Calculated properties

Q: What does r²SCAN give for Sc5Bi3S (P63/mcm, no. 193)?
A: The E_f is -1.1 eV/atom.

Task: estimate the HSE result for Ag2InSbSe4 (I-4m2, no. 119).
Answer: calculated band gap 0.0 eV

Task: estimate the HSE result for AgMgF3 (R-3c, no. 167).
Answer: calculated band gap 4.3 eV

Q: What does r²SCAN give for 99Ru Mössbauer spectroscopy of Ca6RuGa2 (P-62m, no. 189)?
A: The chemical isomer shift of Ru relative to ruthenium metal is 0.01 mm/s, the electric quadrupole interaction parameter eQV_zz for ruthenium is -0.02 mm/s, the electric field gradient V_zz at Ru is -0.28 ×10²¹ V/m² and the η_Q(Ru) is 0.00.

Q: What does r²SCAN give for Sr2PtAu3Ge4 (P-4m2)?
A: The DOS at the Fermi level (SOC included) is 0.45 per eV per atom.

Q: What does r2SCAN+rVV10 give for C2H8B2F6LiNO (Cmcm, no. 63)?
A: The elastic tensor component C44 is 13.0 GPa, the elastic tensor component C55 is 12.5 GPa and the elastic tensor component C66 is 10.7 GPa.

Q: What does r²SCAN give for YPd3Ga2 (P63/mmc)?
A: The reflectance trough wavelength is 410 nm and the reflectivity at the dip is 35 %.

Q: What does r²SCAN give for Mg6AlSn (Amm2, no. 38)?
A: The E_f is 0.0 eV/atom.

Task: estimate the r²SCAN result for BaCa4Co2N4 (P4/ncc, no. 130).
Answer: mean Ba Bader volume 29.5 Å3, mean Ca Bader volume 14.1 Å3, mean Co Bader volume 22.3 Å3 and mean N Bader volume 19.7 Å3

Q: What does r²SCAN give for Sr2Zn3GaGe4 (P-4m2)?
A: The mean atomic volume is 21 Å3/atom.

Task: estimate the r2SCAN+rVV10 shifted to the HSE06 gap result for C17H14ClNO5 (P-1).
Answer: index of refraction at 60° to the a-axis for a wavelength of 589 nm 1.64, index of refraction at 30° to the a-axis for a wavelength of 589 nm 1.71 and index of refraction at 589 nm for light polarized 22° from the c-axis 2.00

Task: estimate the r²SCAN result for La3YPd12 (P4/mmm).
Answer: interband part of Im ε(ω) at a photon energy of 0.5 eV 4.3, interband part of Im ε(ω) at a photon energy of 0.75 eV 1.1, interband part of Im ε(ω) at a photon energy of 1 eV 0.58, interband part of Im ε(ω) at a photon energy of 1.25 eV 0.53, interband part of Im ε(ω) at a photon energy of 1.5 eV 1.3 and interband part of Im ε(ω) at a photon energy of 2 eV 18

Task: estimate the r²SCAN result for antiperovskite Y3InC.
Answer: Y 4d contribution to N(E_F) in states per eV per Y atom 0.096, In 5s contribution to N(E_F) in states per eV per In atom 0.001, In 5p contribution to N(E_F) in states per eV per In atom 0.031 and C 2p contribution to N(E_F) in states per eV per C atom 0.005

Q: What does r²SCAN give for AcRhPO (P4/nmm, no. 129)?
A: The ħω_p (intraband, unscreened) is 3.41 eV, the smallest principal Drude plasma energy ħω_p is 0.29 eV, the lowest volume plasmon energy E_p is 14.77 eV, the solar-weighted absorptance of an optically thick sample is 63 %, the visible light transmission (VLT) through a 10 nm film is 41 % and the width of the energy range where the principal components of Re ε differ in sign is 0.84 eV.

Q: What does r²SCAN give for Mn3Ni4Sn (R-3m, no. 166)?
A: The calculated E_g^SOC is 0.00 eV.

Q: What does r²SCAN give for C14 Laves phase Mg2Cu3Si?
A: The interband part of Im ε(ω) at a photon energy of 0.5 eV is 17, the interband part of Im ε(ω) at a photon energy of 0.75 eV is 10, the interband part of Im ε(ω) at a photon energy of 1 eV is 19, the interband part of Im ε(ω) at a photon energy of 1.25 eV is 30, the interband part of Im ε(ω) at a photon energy of 1.5 eV is 32 and the interband part of Im ε(ω) at a photon energy of 2 eV is 26.

Task: estimate the r²SCAN result for Sc2Mg2AgAu2Zn (P-4m2).
Answer: mean atomic volume 18 Å3/atom

Task: estimate the r²SCAN result for Cs3NaNp2O9 (P-3m1, no. 164).
Answer: E_f -2.4 eV/atom

Q: What does r2SCAN+rVV10 shifted to the HSE06 gap give for C14H16F2N2O3 (P-1, no. 2)?
A: The n_∞ is 1.68, the optical permittivity ε_opt is 2.83, the index of refraction n for 589 nm light is 1.72, the optical anisotropy Δn in the long-wavelength limit is 0.221, the birefringence Δn at 589 nm is 0.258 and the Abbe number V_d is 26.

Task: estimate the r²SCAN result for Sr2CuWO6 (I4/mmm).
Answer: E_f -2.5 eV/atom

Q: What does r2SCAN shifted to the HSE06 gap give for SmCuTeS (Pbca) (remark: 4f levels left out)?
A: The calculated E_onset − E_g is 0.24 eV, the optical absorption edge at 10 μm⁻¹ (direct transitions only) is 2.40 eV, the α at 589 nm (direct transitions only) is 5.0 per μm and the ideal solar conversion efficiency of a 0.5 micron thick PV cell without phonon-assisted absorption is 18.7 %.

Q: What does r²SCAN give for Ba2AgAu7 (P-4m2, no. 115)?
A: The NN Au–Au separation is 2.66 Å, the distance between the nearest silver and gold atoms is 2.78 Å and the distance between the nearest barium and gold atoms is 3.46 Å.

Task: estimate the r2SCAN shifted to the HSE06 gap result for Ba3Bi2O8 (R-3m, no. 166).
Answer: n_∞ 2.00, optical permittivity ε_opt 4.00, index of refraction n for 589 nm light 2.09, optical anisotropy Δn in the long-wavelength limit 0.038, birefringence Δn at 589 nm 0.042 and Abbe number V_d 12

Q: What does r2SCAN+rVV10 give for Y4PtTe2S (P2/m, no. 10)?
A: The bulk elastic modulus is 70 GPa.